{"compound": "chalcopyrite copper aluminium diselenide", "method": "hybrid DFT (HSE06)", "calculated bandgap energy [eV]": 2.26, "measured": "band gap 2.65 eV (chalcopyrite, 110 K)"}
{"compound": "MgLaLuO4", "space_group": "I4mm, No. 107", "method": "mBJ", "remark": "doubtful", "mh* (harmonic average over directions) [mₑ]": 2.474}
{"compound": "dysprosium orthogallate", "space_group": "R3c, No. 161", "method": "MACE-MPA-0 (machine-learned potential)", "volume [Å³ per atom]": 11.7}
{"compound": "LiCaCrF6", "space_group": "P-31c, No. 163", "system": "+6.75% shear strain between [1-100] and [0001]", "method": "DFT (PBEsol)", "remark": "doubtful", "electron effective mass m* [mₑ]": 6.33}
{"compound": "CuGaW2O8", "space_group": "P2, No. 3", "system": "+1.5% biaxial strain in the (001) plane", "method": "DFT (PBEsol)", "strain energy [meV/atom]": 3.711, "direction-averaged in-plane stress σip (positive for tension) [GPa]": 3.612}
{"compound": "wolframite-type ScTaO4", "space_group": "P2/c", "method": "DFT (PBEsol)", "heat of formation [eV per atom]": -3.28}
{"compound": "ZrMoN2", "space_group": "P4/mmm, No. 123", "method": "DFT (PBEsol)", "volume [Å³ per atom]": 10.8}
{"compound": "Ba3MgCrO6", "space_group": "C2/c, No. 15", "method": "DFT (r2SCAN)", "highest spin moment of any atom [μB]": 2.020}
{"compound": "GeSi2N4", "space_group": "Cc, No. 9", "system": "+2% biaxial strain in the (001) plane", "method": "GFN1-xTB (tight binding)", "electron effective mass m* [mₑ]": 0.64}
{"compound": "HgAg3", "space_group": "Pm-3m, No. 221", "method": "DFT (LDA)", "bulk elastic modulus [GPa]": 128}
{"compound": "TaVN2", "space_group": "P-6m2, No. 187", "system": "-1% biaxial strain in the (0001) plane", "method": "DFT (PBEsol)", "volume [Å³ per atom]": 9.4}
{"compound": "Sr2ZrSnO6", "space_group": "I4/m, No. 87", "method": "DFT (PBE)", "remark": "doubtful", "mh* (harmonic average over directions) [mₑ]": 2.362}
{"compound": "Sn2Ge3Si7", "space_group": "Cm", "method": "DFT (LDA)", "heat of formation [eV per atom]": 0.10}
{"compound": "ZnCuCo4S8", "space_group": "F-43m, No. 216", "method": "PET-OMat-S (machine-learned potential)", "volume [Å³ per atom]": 15.6}
{"compound": "InGaSeTe", "space_group": "Cm, No. 8", "system": "-0.75% biaxial strain in the (100) plane", "method": "PET-OMAD-S+D3(BJ) (machine-learned potential)", "strain energy [meV/atom]": 0.919, "direction-averaged in-plane stress σip (positive for tension) [GPa]": -0.686}
{"compound": "LaCoO2S", "space_group": "Pmm2, No. 25", "method": "DFT (PBE)", "heat of formation [eV per atom]": -1.77}
{"compound": "Th2Tl", "space_group": "I4/mcm, No. 140", "method": "DFT (r2SCAN)", "ρ [g/cm^3]": 11.85, "mean NN distance [angstrom]": 3.255, "a [angstrom]": 7.787, "unit cell dimension c [angstrom]": 6.182, "average distance from the Tl site to its 10 nearest neighbors [angstrom]": 3.289}
{"compound": "WMoSe2Te2", "space_group": "P3m1, No. 156", "system": "+2.25% biaxial strain in the (0001) plane, other dimensions held", "method": "DFT (LDA)", "calculated bandgap energy [eV]": 0.22}
{"compound": "L12 ScGa3", "space_group": "Pm-3m, No. 221", "method": "DFT (r2SCAN)", "bulk elastic modulus [GPa]": 82}
{"compound": "Li3VGa2As3", "space_group": "C2/c, No. 15", "method": "DFT (PBE)", "volume [Å³ per atom]": 19.0}
{"compound": "ScSbSTe2", "space_group": "R3m", "method": "optB88-vdW", "remark": "without LO-TO splitting", "highest-frequency Γ mode without LO–TO splitting [cm^-1]": 240}
{"compound": "Li5NbO5", "space_group": "C2/m", "method": "SevenNet-l3i5 (machine-learned potential)", "volume [Å³ per atom]": 10.1}
{"compound": "MgCd2PbO4", "space_group": "Amm2, No. 38", "method": "DFT (PBE)", "heat of formation [eV per atom]": -1.31}
{"compound": "Pb2CoZnS4", "space_group": "P4/mmm, No. 123", "method": "DFT (PBEsol)", "ρ [g/cm^3]": 5.759, "mean NN distance [angstrom]": 2.362, "a [angstrom]": 4.420, "unit cell dimension c [angstrom]": 9.841, "average distance from the S site to the atoms in its nearest-neighbour shell [angstrom]": 2.183}